Calculated properties

When the lanthanum selenide La₃Se₄ (I4̄3d) is calculated with r²SCAN, the density of states within about 0.4 eV of the Fermi energy is 0.717 states/eV per atom.
We ran HSE on a substitutional Y atom (YW) in bcc W (1 out of 32) and found that its density of states within about 0.4 eV of the Fermi energy is 0.315 states/eV per atom.
We ran GGA-PBEsol on neutral Ni on the Co site (NiCo) (next to 8 Co, 2 Cu and 2 Ni) in Co-Ni-Cu compound Co₄NiCu (R3) (24 atoms/cell) and found that its density of states within about 0.4 eV of the Fermi energy is 1.049 states/eV per atom, its spin polarisation near the Fermi level is -64.21 %, its net spin magnetic moment per cell is 27.57 μ_B and its largest local spin magnetic moment μ_spin is 1.685 μ_B.
We ran r²SCAN+SOC on a vanadium-for-Ti substitution in hafnium titanium boride HfTi₂B₄ (Immm) (1 out of 10) and found that its density of states within about 0.4 eV of the Fermi energy is 0.301 states/eV per atom.
We ran HSE12s on neutral H at an interstitial site (Hᵢ) in Ba-Cu-Ga compound BaCuGa₃ (I4mm) (25 atoms/cell) and found that its density of states within about 0.4 eV of the Fermi energy is 0.358 states/eV per atom.
We ran BEEF-vdW on a neutral vacancy on the Co sublattice (VCo) in Co-Cu-Al compound CoCuAl₂ (Fm3̄m) (32 atoms/cell) and found that its density of states within about 0.4 eV of the Fermi energy is 0.488 states/eV per atom.
When the tantalum gallium carbide Ta₄GaC₃ (P6₃/mmc) is calculated with optB86b-vdW, the density of states within about 0.4 eV of the Fermi energy is 0.300 states/eV per atom.
When a La-for-Ba substitution (LaBa) in barium silver phosphide BaAg₆P₂ (P4/mmm) (1 out of 4) is calculated with rev-vdW-DF2, the density of states within about 0.4 eV of the Fermi energy is 0.331 states/eV per atom.